crystal & space group & system & functional & result \\
\hline
tetragonal LaMn2Si2 (001) surface & I4/mmm, no. 139 & - & RPBE & RPBE-calculated nitrogen adsorption energy ΔE_N* -1.04 eV \\
PrOs2B2 & Fddd & (111) surface & RPBE & RPBE-calculated nitrogen adsorption energy ΔE_N* -0.87 eV \\
cubic ZrTc2Sb (311) surface & Fm-3m, no. 225 & - & RPBE & RPBE-calculated nitrogen adsorption energy ΔE_N* -1.31 eV \\
tetragonal UNiC2 (110) surface & P4/nmm, no. 129 & - & RPBE & RPBE-calculated nitrogen adsorption energy ΔE_N* -0.32 eV \\
tetragonal ReMn2Ir3 (001) surface & P4/mmm, no. 123 & - & RPBE & RPBE-calculated nitrogen adsorption energy ΔE_N* -1.20 eV; RPBE-calculated oxygen adsorption energy ΔE_O* -1.02 eV; RPBE adsorption energy difference E_ads(N) − E_ads(O) -0.19 eV \\
orthorhombic EuNiIn2 (112) surface & Cmcm, no. 63 & - & RPBE & RPBE-calculated nitrogen adsorption energy ΔE_N* 0.47 eV \\
SmIrSi & I41md & (112) surface & RPBE & RPBE-calculated nitrogen adsorption energy ΔE_N* -0.82 eV \\
orthorhombic ThRe2B2 (111) surface & Fddd, no. 70 & - & RPBE & RPBE-calculated nitrogen adsorption energy ΔE_N* -1.55 eV \\
orthorhombic Mn5Fe13Ga7Ge3 (001) surface & Pmm2, no. 25 & - & RPBE & RPBE-calculated nitrogen adsorption energy ΔE_N* 0.32 eV; RPBE-calculated oxygen adsorption energy ΔE_O* 0.35 eV; RPBE adsorption energy difference E_ads(N) − E_ads(O) -0.04 eV \\
rhombohedral LaIr3 (0001) surface & R-3m, no. 166 & - & RPBE & RPBE-calculated nitrogen adsorption energy ΔE_N* -0.56 eV; RPBE-calculated oxygen adsorption energy ΔE_O* -0.83 eV; RPBE adsorption energy difference E_ads(N) − E_ads(O) 0.26 eV \\
hexagonal LaCuPb (10-12) surface & P63mc, no. 186 & - & RPBE & RPBE-calculated nitrogen adsorption energy ΔE_N* -1.33 eV \\
hexagonal BaRu3Si2 (10-10) surface & P6/mmm, no. 191 & - & RPBE & RPBE-calculated nitrogen adsorption energy ΔE_N* -0.49 eV \\
YbCu & Pnma & (210) surface & RPBE & RPBE-calculated nitrogen adsorption energy ΔE_N* -0.47 eV \\
trigonal NaGdCu2P2 (0001) surface & P-3m1, no. 164 & - & RPBE & RPBE-calculated nitrogen adsorption energy ΔE_N* 1.50 eV \\
tetragonal TbPdSb2 (001) surface & P4/nmm, no. 129 & - & RPBE & RPBE-calculated nitrogen adsorption energy ΔE_N* 0.42 eV \\
tetragonal Ho3RuPt2 (103) surface & P4/mmm, no. 123 & - & RPBE & RPBE-calculated nitrogen adsorption energy ΔE_N* -1.36 eV \\